Q: What does transition-state theory on rev-vdW-DF2//r²SCAN+rVV10 give for tetrakis(ethylmethylamido)hafnium adsorbed on a full inhibitor layer of aniline (bound by aniline → C6H6N* + ½ H2; 2.7 per nm²), less one molecule per cell, on pristine W(110) (1.48 nm² slab cell, gas phase at 10 Pa) (remark: not checked against measurements; with estimated vibrations)?
A: The log10 of the equilibrium fractional coverage by the intact molecule, ignoring reactions (250 °C) is -7.3.

Q: What does transition-state theory on optB88-vdW//r²SCAN+rVV10 give for Mo(CO)6 adsorbed on a full inhibitor layer of ethanol (bound by EtOH → C2H5O* + ½ H2; 6.7 per nm²) on clean (100)-oriented TiN surface (1.78 nm² slab cell, gas phase at 10 Pa) (remark: not checked against measurements; its electronic state is in doubt; with estimated vibrations)?
A: The log10 of the equilibrium fractional coverage by the intact molecule, ignoring reactions (250 °C) is -9.1.

Q: What does transition-state theory on r²SCAN+rVV10 give for H2O adsorbed on a full inhibitor layer of pivalic acid (bound by tBuCOOH + OH* → C5H9O2* + H2O; 3.3 per nm²) on amorphous HfO2 with 6.7 OH per nm² (1.19 nm² cell, gas at 10 Pa) (remark: this method missed its lab check on layers' densities and losses; includes a rearrangement of the surface; one patch of a glass that a learned potential made)?
A: The log10 of the equilibrium fractional coverage by the intact molecule, ignoring reactions (250 °C) is -3.5.

Q: What does transition-state theory on r²SCAN+rVV10 give for H2 adsorbed on methylated amorphous SiO2 (a model of SiOCH), with 2.8 Si-CH3 and 1.4 OH per nm², carrying the product of O-H* + CoCp2 → O-Co(C5H5)* + CpH (1.45 nm² slab cell, gas phase at 10 Pa) (remark: not checked against measurements; one patch of a glass that a learned potential made; the precursor's own reaction is doubtful; the slab may have a lower form)?
A: The log10 of the equilibrium fractional coverage by the intact molecule, ignoring reactions (250 °C) is -8.4.